DFT results

Calculations on Am2I5 (P21/m) with r2SCAN+rVV10 yield a magnetization M of 1.86 μB per atom. Calculations on CrSb2O2Se3 (I4/mmm) with r2SCAN meta-GGA yield a magnetization M of 0.00 μB per atom. With r2SCAN meta-GGA, we obtain for V₇P₄ (C2/m, no. 12) a magnetization M of 0.00 μB per atom. Calculations on Rb₂PuHCl₆ (P-1, no. 2) with r2SCAN+U yield a magnetization M of 0.50 μB per atom. With r2SCAN+rVV10, we obtain for Rb₃PaV₂Te₆ (C2/m, no. 12) a magnetization M of 0.50 μB per atom. With r2SCAN meta-GGA, we obtain for MgVRh₄Ga₂ (P4/mmm, no. 123) a magnetization M of 0.00 μB per atom. Experimentally, Cu3Mn4ThO12 (Im-3) has a saturation moment per atom of 0.45 μB. Calculations on quadruple perovskite Cu₃Mn₄ThO₁₂ with r2SCAN+U yield a magnetization M of 0.55 μB per atom. With r2SCAN+rVV10, we obtain for NaTc₁₂Br₂₅ (P-1, no. 2) a magnetization M of 0.00 μB per atom. With r2SCAN+U, we obtain for K₃Fe₂(PO₄)₃ (C2/c, no. 15) a magnetization M of 0.00 μB per atom. With r2SCAN meta-GGA, we obtain for LaVOTe₂ (C2/m, no. 12) a magnetization M of 0.44 μB per atom. With r2SCAN meta-GGA, we obtain for Sc₂HfZr₄Ti (P4/mmm, no. 123) a magnetization M of 0.00 μB per atom. With r2SCAN+U, we obtain for FeZr₂F₁₁ (Ibam, no. 72) a magnetization M of 0.00 μB per atom. Calculations on Ti4Cu2In5 (P2/m) with r2SCAN meta-GGA yield a magnetization M of 0.00 μB per atom. Calculations on FeZr₃F₁₅ (R-3c, no. 167) with r2SCAN+U yield a magnetization M of 0.26 μB per atom. With r2SCAN meta-GGA, we obtain for CeEuCo₂Ge₂C (Cm, no. 8) a magnetization M of 0.00 μB per atom. Calculations on Sc₂Co₃Si (R-3m, no. 166) with r2SCAN meta-GGA yield a magnetization M of 0.44 μB per atom. Calculations on NiRh₆Ga₅ (Immm, no. 71) with r2SCAN meta-GGA yield a magnetization M of 0.00 μB per atom. With r2SCAN meta-GGA, we obtain for CsPdP₂O₇ (C2, no. 5) a magnetization M of 0.00 μB per atom. With r2SCAN meta-GGA, we obtain for BiMgGa₂O₆ (C2/c, no. 15) a magnetization M of 0.00 μB per atom. With r2SCAN meta-GGA, we obtain for Cs2EuF5 (C2/m) a magnetization M of 0.75 μB per atom. Calculations on Pb2MgPuO6 (P21/c) with r2SCAN+U yield a magnetization M of 0.20 μB per atom. Calculations on Sr2ScMoO6 (C2/m) with r2SCAN+U yield a magnetization M of 0.00 μB per atom. Calculations on NaTl₂V₃F₁₂ (R-3m, no. 166) with r2SCAN+U yield a magnetization M of 0.33 μB per atom. With r2SCAN meta-GGA, we obtain for MnV3S8 (P63mc) a magnetization M of 0.50 μB per atom.